At the TASK level, an oxygen vacancy close to the interface between amorphous SiO2 and (010) β-Ga2O3 (0.8 Å into the β-Ga2O3 from interface 1, at a site bonded to 2 Ga + 1 Si) (remark: one site in one model; a metastable level in HSE06; the same calculation in HSE06 missed its lab check) shows a transition level above valence band of β-Ga2O3 (+1/0) of 2.36 eV.

According to r2SCAN, C on O's site near the interface of amorphous Al2O3 on β-Ga2O3(-201) (0.8 Å into the β-Ga2O3 from interface 1) (remark: one site in one model; the same calculation in HSE06 missed its lab check) has a transition level above valence band of β-Ga2O3 (0/-1) of 2.52 eV.